Simulation summary

1. BaNiZn₂ [Cmcm, orthorhombic]: r2SCAN superconducting gap 0.081 meV, London penetration depth 58 nm, coherence length 890 nm, Sommerfeld coefficient with phonon enhancement 7.7 mJ/(K² mol of formula units), states of both spins at Fermi level 0.55 per eV per atom, plasma energy 4.1 eV